Task: estimate the harmonic transition-state theory on rev-vdW-DF2 result for HCOOH* → HCO* + OH* on Mo(110) (remark: this method missed its lab check on barriers).
Answer: log10 of the forward rate constant in s⁻¹ at 200 °C 11.0, log10 of the forward rate constant in s⁻¹ at 300 °C 11.5, log10 of the forward rate constant in s⁻¹ at 400 °C 11.7, log10 k_b (s⁻¹ per site, unit coverages) at 300 °C -2.5 and log₁₀ of the surface reaction probability per collision from the gas phase at 300 °C 0.0

Task: estimate the harmonic transition-state theory on optB88-vdW//rev-vdW-DF2 result for the elementary step CH₄* → CH₃* + H* on CH-covered Ru(0001) with 13.8 preadsorbed CH per nm² (cell cross-section 1.02 nm^2) (remark: the same calculation in rev-vdW-DF2 missed its lab check on clean surfaces' barriers).
Answer: log10 of the forward rate constant in s⁻¹ at 200 °C -9.9, log10 of the forward rate constant in s⁻¹ at 300 °C -6.4, log10 of the forward rate constant in s⁻¹ at 400 °C -4.0, log10 k_b (s⁻¹ per site, unit coverages) at 300 °C 11.6 and log10 of the reactive sticking coefficient at 300 °C, neglecting site blocking by the layer -17.8

Q: What does harmonic transition-state theory on r2SCAN+rVV10//rev-vdW-DF2 give for the CH₂CCHC(CH₂)OH* → CH₂CCHC(CH₂)O* + H* step on the Si-terminated PtSi(011) slab (axes b < a < c) (remark: the same calculation in rev-vdW-DF2 missed its lab check on barriers; the barrier may be too low, as DFT didn't follow the whole path)?
A: The log10 of the forward rate constant in s⁻¹ at 200 °C is 8.0, the log10 of the forward rate constant in s⁻¹ at 300 °C is 8.5, the log10 of the forward rate constant in s⁻¹ at 400 °C is 8.9, the log10 k_b (s⁻¹ per site, unit coverages) at 300 °C is 0.8 and the log₁₀ of the surface reaction probability per collision from the gas phase at 300 °C is 0.0.

Task: estimate the harmonic transition-state theory on optB88-vdW//rev-vdW-DF2 result for the reaction Zn(C2H5)(hfac)* → Zn(hfac)* + C2H5* on Ir(111) (hfac: hexafluoroacetylacetonate) (remark: the same calculation in rev-vdW-DF2 missed its lab check on barriers).
Answer: log10 of the forward rate constant in s⁻¹ at 200 °C 11.3, log10 of the forward rate constant in s⁻¹ at 300 °C 11.5, log10 of the forward rate constant in s⁻¹ at 400 °C 11.6, log10 k_b (s⁻¹ per site, unit coverages) at 300 °C 8.3 and log₁₀ of the surface reaction probability per collision from the gas phase at 300 °C 0.0